crystal; system; method; remark; result
Al(CH3)ClI(ads) → Al(CH3)I(ads) + Cl(ads) on Al-terminated θ-phase CuAl2(001); -; r²SCAN+rVV10//rev-vdW-DF2; this method puts whole depositions too far uphill; ΔE_rxn (species adsorbed separately) 0.13 eV
dissociation of adsorbed RuH(PF2)2(PF3)2 into adsorbed Ru(PF2)2(PF3)2 and H on Ru(0001); -; r²SCAN+rVV10//rev-vdW-DF2; "this method puts whole depositions too far uphill; a bond is so stretched that an adsorbate may be little more than its pieces"; ΔE_rxn (species adsorbed separately) -0.22 eV
reaction TiCpNCl2* → TiNCl2* + (Cp)* on N/Ti-terminated TiN(100); -; RPBE//rev-vdW-DF2; this method puts whole depositions too far uphill; ΔE_rxn (species adsorbed separately) 0.55 eV
reaction Ti(N(CH3)2)2Cl2* → Ti(CH3NCH2)(N(CH3)2)Cl2* + H* on Al-terminated γ-TiAl(110); -; r²SCAN+rVV10//rev-vdW-DF2; "this method puts whole depositions too far uphill; the slab's lower magnetic state isn't used"; ΔE_rxn (species adsorbed separately) -0.02 eV
reaction AlH(acac)* → Al(acac)* + H* on Ir(111); acac: acetylacetonate; rev-vdW-DF2; this method puts whole depositions too far uphill; ΔE_rxn (species adsorbed separately) 0.07 eV
cleavage of hydrogen from surface-bound CH3CH(CH2)CH3, with CH3C(CH2)CH3 and H both staying adsorbed, on Al3Ta(110) terminated by aluminum; -; RPBE//rev-vdW-DF2; not checked against measurements; ΔE_rxn (species adsorbed separately) 0.80 eV
dissociation of adsorbed CH2CCH into adsorbed CH2CC and H on Cu(111); -; RPBE//rev-vdW-DF2; not checked against measurements; ΔE_rxn (species adsorbed separately) 0.42 eV
Rh(111) with 1.0×10¹⁴ cm⁻² F adsorbed on the terrace; etch step *Rh + *F → RhF(g) (the Rh is an adatom, and takes F from the terrace), 0.99 nm^2 surface supercell; RPBE//r²SCAN+rVV10; "not checked against measurements; its electronic state is in doubt; r2SCAN+rVV10's magnetism here may be an artefact"; "surface reaction energy before product desorption -0.17 eV; energy of reaction forming the adsorbed product, lowest-energy structure found -0.81 eV"
MoO2I2* + BH2* → MoO2I* + BH2I* on Mo(321); -; RPBE//rev-vdW-DF2; this method puts whole depositions too far uphill; ΔE_rxn (species adsorbed separately) 1.24 eV
α-cristobalite SiO2(101) with 4.9 single Si-OH groups per nm²; "reaction O-Mo(NtBu)2(NMe2)* → O-MoH(NtBu)2* + MeN=CH2 (β-hydride elimination; following O-H* + Mo(NtBu)2(NMe2)2 → O-Mo(NtBu)2(NMe2)* + HNMe2; the grafted Mo is bonded to one O of the surface), periodic surface cell, 1.63 nm²"; ωB97M-V//r²SCAN+rVV10; not checked against measurements; "net reaction energy to the desorbed, separated products 2.12 eV; reaction energy to separated products at the most favorable site found 1.93 eV; ΔE_rxn (adsorbed products, before desorption) 1.55 eV; energy cost of desorbing the gaseous product from the surface 0.58 eV"
amorphous Al2O3 film surface with an areal OH density of 7.2/nm²; "reaction O-H* + MoCl5 → O-MoCl4* + HCl at a full inhibitor layer of pyrrole (bound by pyrrole + OH* → C4H4N* + H2O; 2.7 per nm²), simulation cell cross-section 1.11 nm²"; HSE06-D3(BJ)//r²SCAN+rVV10; "not checked against measurements; one patch of a glass that a learned potential made; the separated products may be too high; the slab has a lower form"; ΔE_r for non-interacting reactants going to non-interacting products -0.71 eV
decomposition CH3N* → CH2N* + H* over Ni-terminated δ-Ni2Si(100), indexed with b < a < c; -; RPBE//rev-vdW-DF2; not checked against measurements; ΔE_rxn (species adsorbed separately) 0.28 eV
reaction Ti(CH3)Cl3* + Si* → Ti(CH3)Cl2* + SiCl* on Si-terminated C49-TiSi2(021) (axes a < c < b); -; rev-vdW-DF2; "this method puts whole depositions too far uphill; the surface itself rearranges"; ΔE_rxn (species adsorbed separately) -1.29 eV
Si(100)-(2×1) passivated with one H per dimer atom (two per dimer); etch step (*Si)2(*SiH)SiF + F(g) → (*Si)2SiF2 + *SiH• (F• breaking the Si-Si dimer bond), 1.18 nm^2 surface supercell; r²SCAN+rVV10; not checked against measurements; ΔE from the separated reactants to the product -4.06 eV
(0001) surface of In0.25Ga0.75N, hydrogen-terminated away from the reaction site; "reaction Mg(C5H5)2(g) + NH2* → NH(MgC5H5)* + C5H6(g) (exchange with a surface group; the two bonds swap partners) at a surface Ga atom, θ(H) = 3/4, H adsorbed on a neighbouring Ga atom, in-plane cell area 1.11 nm²"; r²SCAN+rVV10; "not checked against measurements; one random arrangement of the alloy"; "energy change on going from the separated reactants to the separated products 0.11 eV; reaction energy to the adsorbed product state, referenced to the separated reactants, before desorption -0.85 eV; energy cost of desorbing the gaseous product from the surface 0.96 eV"
Cu2O(100) with 5.6 bridging OH per nm² (a model of copper's native oxide); reaction O-H* + Hf(MeCp)2Me(OMe) → O-Hf(MeCp)2(OMe)* + CH4 (Hf(MeCp)2Me(OMe) = methoxo(methyl)bis(methylcyclopentadienyl)hafnium), 1.43 nm² cell; r²SCAN+rVV10; not checked against measurements; "ΔE, separated reactants → adsorbed products -2.70 eV; ΔE_r for non-interacting reactants going to non-interacting products -2.48 eV; reaction energy for desorption of the gaseous product 0.22 eV"
reaction Mo((CH3)3CN)2(N(CH3)2)* → Mo((CH3)3CN)(N(CH3)2)* + (CH3)3CN* on Si-terminated hexagonal MoSi2(10-11); -; rev-vdW-DF2; this method puts whole depositions too far uphill; ΔE_rxn (species adsorbed separately) -0.45 eV
otherwise clean silicon (001) surface with 2×1 periodicity and a single phosphorus atom immediately below the reaction site; "reaction SiH2* → SiH* + H* (decomposition of an adsorbed fragment; the group's H moves to a surface Si atom that is two bonds from its site) bridging the two atoms of one dimer (Si and Si), periodic surface cell, 2.36 nm²"; RPBE//r²SCAN+rVV10; not checked against measurements; reaction energy (ΔE_rxn) -0.20 eV
dissociation of adsorbed WO2 into WO* and O* on Si-terminated t-WSi2(112) (tetragonal); -; RPBE//rev-vdW-DF2; "this method puts whole depositions too far uphill; the surface itself rearranges"; ΔE_rxn (species adsorbed separately) 0.11 eV
organosilicate glass (SiCOH) in porous form (methyl:Si = 2:3, cell formula Si27C18O45H54); reaction Si-O + HCl → Si-Cl + H-O of one molecule with one Si-O bond, one site selected for low final-state energy, d(Si–O) = 1.63 Å, ∠Si–O–Si = 151°, attacked Si with 3 O and 1 C neighbors, leaving O with 2 Si; rev-vdW-DF2 on r²SCAN+rVV10 geometries; "the same calculation in r2SCAN+rVV10 missed its lab check on reaction energies; the glass is a bond-switching model"; energy of the product minus that of the free molecule plus the empty glass -0.23 eV
amorphous Si3N4 with 4.3×10¹⁴ cm⁻² NH2 and 4.3×10¹⁴ cm⁻² NH; reaction N-H* + HfI4 → N-HfI3* + HI, simulation cell cross-section 1.16 nm²; ωB97M-V//r²SCAN+rVV10; "not checked against measurements; its edge-sharing tetrahedra may be unusually reactive; one patch of a glass that a learned potential made; other bonds change too; the adsorbed by-product has given its proton to another atom; the slab has a lower form"; "ΔE, separated reactants → adsorbed products -2.30 eV; reaction energy for desorption of the gaseous product 0.97 eV"
hydroxylated wurtzite ZnO(0001), with 5.6 bridging OH per nm²; reaction O-H* + Hf(NEtMe)4 → O-Hf(NEtMe)3* + HNEtMe (first ligand exchange), 1.08 nm² cell; rev-vdW-DF2//r²SCAN+rVV10; "not checked against measurements; other bonds change too; the polar slab has an unscreened field"; "energy change on going from the separated reactants to the separated products -2.39 eV; reaction energy to the adsorbed product state, referenced to the separated reactants, before desorption -2.88 eV; energy cost of desorbing the gaseous product from the surface 0.49 eV"
Ta(CH3)2(NH2)Cl2* + H* → Ta(CH3)(NH2)Cl2* + CH4* on the N-terminated ε-TaN(10-11) surface; -; r²SCAN+rVV10//rev-vdW-DF2; this method puts whole depositions too far uphill; ΔE_rxn (species adsorbed separately) -0.18 eV
amorphous WO3 with 4.1 OH per nm² (a model of tungsten's native oxide); reaction Hf(NMe2)4 → Hf(NMe2)3* + NMe2* (Hf(NMe2)4 = tetrakis(dimethylamido)hafnium), 1.46 nm² cell; HSE06-D3(BJ)//r²SCAN+rVV10; "not checked against measurements; one patch of a glass that a learned potential made"; ΔE, separated reactants → adsorbed products -1.94 eV
amorphous Si2N2O functionalized with NH2 at 1.7/nm², OH at 3.4/nm² and NH at 3.4/nm²; reaction N-H* + PCl3 → N-PCl2* + HCl, simulation cell cross-section 1.18 nm²; rev-vdW-DF2//r²SCAN+rVV10; "not checked against measurements; its edge-sharing tetrahedra may be unusually reactive; one patch of a glass that a learned potential made; the adsorbed by-product has given its proton to another atom; the slab has a lower form"; "ΔE, separated reactants → adsorbed products -0.87 eV; reaction energy for desorption of the gaseous product 0.72 eV"
I loss from cyclic CH(SiI)CHCHCHCH* to cyclic CH(Si)CHCHCHCH* and adsorbed I on Si-terminated NiSi2(111); -; optB88-vdW//rev-vdW-DF2; not checked against measurements; ΔE_rxn (species adsorbed separately) -0.04 eV
clean W(110); "reaction [C4H11O3Si]H* + HfCl4 → [C4H11O3Si]HfCl3* + HCl at a full inhibitor layer of butyltrihydroxysilane (bound by Si(nBu)(OH)3 → SiC4H11O3* + ½ H2; 5.4 per nm²), simulation cell cross-section 1.48 nm²"; r²SCAN+rVV10; "not checked against measurements; a product has no bond to the surface, and might desorb; the separated products may be too high"; ΔE_r for non-interacting reactants going to non-interacting products 1.15 eV
amorphous HfO2 with 6.7 F per nm²; ligand transfer F* + In(CH3)3 → CH3* + InF(CH3)2, which hands CH3 to a top Hf atom (originally bonded to 5 F and 1 O), 1.19 nm² cell; rev-vdW-DF2//r²SCAN+rVV10; "not checked against measurements; one patch of a glass that a learned potential made; the ligand ends on another atom; the surface is metastable, as it has a lower form"; "energy change of reaction, separated reactants to products after desorption 1.20 eV; desorption energy of the gaseous reaction product 1.47 eV"
reaction Ni(CH2CHCH2)(Cp)* → Ni(cyclo[CCHCHCHCH])(CH2CHCH2)* + H* on Al/Ni-terminated NiAl(110); -; rev-vdW-DF2; this method puts whole depositions too far uphill; ΔE_rxn (species adsorbed separately) -0.82 eV
reaction C2H4* + O* → CH2CH* + OH* on the Co(0001) surface; -; RPBE//rev-vdW-DF2; not checked against measurements; ΔE_rxn (species adsorbed separately) 0.39 eV
cleavage of a bond to H in SiHOCH(CH2N(CH3)2)(CH3)* forming SiOCH(CH2N(CH3)2)(CH3)* and H* on nickel (111); -; rev-vdW-DF2; not checked against measurements; ΔE_rxn (species adsorbed separately) -0.39 eV
Al–ligand bond cleavage on Al-terminated RuAl(100) (Al(CH3CH(CH2)CH3)F* → AlF* + CH3CH(CH2)CH3*); -; optB88-vdW//rev-vdW-DF2; this method puts whole depositions too far uphill; ΔE_rxn (species adsorbed separately) 0.34 eV